monoclinic PdFe<sub>8</sub>Pt<sub>3</sub> (space group P2/m) was studied in PBEsol (remark: without LO-TO splitting), where its maximum zone-center phonon frequency (no LO-TO splitting) equals 277 cm^-1.
Within r2SCAN+SOC, Fr3HCl2 (space group P-3m1) is found to have an average volume per atom of 42.1 A^3/atom.
orthorhombic CaInSn<sub>4</sub> (space group Immm) was studied in MACE-MPA-0 (machine-learned potential) (remark: doubtful: it relaxed to a cell whose proportions differ from the given one's by over 8%), where its average volume per atom equals 28.3 A^3/atom.
orthorhombic LuNiP<sub>2</sub> (space group Cmmm) was studied in PBE, where its calculated band gap on the k-point mesh, which may exceed the true gap (0 if below 0.1 eV) equals 0.00 eV.
rhombohedral SrRuCuZn (space group R3m) was studied in PET-OMat-S (machine-learned potential), where its softest optical mode frequency at q = 0 (negative if unstable) equals 61.93 cm^-1.
BaMoO4 (space group I41/a) (at 16 GPa) was studied in TASK (remark: doubtful), where its orientationally averaged effective hole mass (harmonic average) equals 2.460 mₑ.
orthorhombic Sc<sub>3</sub>Pb<sub>7</sub> (space group Cmmm) was studied in PET-OMat-S (machine-learned potential), where its softest optical mode frequency at q = 0 (negative if unstable) equals 20.35 cm^-1.
hexagonal CsIF<sub>2</sub> (space group P6<sub>3</sub>/mmc) was studied in BEEF-vdW, where its calculated E<sub>g</sub>^dir equals 2.392 eV.
Within HSEsol, VBAsO (space group P4/nmm) is found to have a total magnetic moment per atom of 0.66 Bohr magnetons per atom.
PbH3F (space group Pnma) was studied in rVV10, where its CBM effective mass equals 0.47 mₑ.
Within HSE06, CuInSn6 (space group R-3) is found to have a DOS near E<sub>F</sub> (about ±0.2 eV) of 0.405 states/eV per atom.
Within EV93, monoclinic BaSrAl<sub>2</sub>F<sub>10</sub> (space group C2) is found to have a calculated energy gap of 7.45 eV.